Computed values

La3ThTi2V2O12 (P1) was studied in r²SCAN, where its compression modulus equals 167 GPa.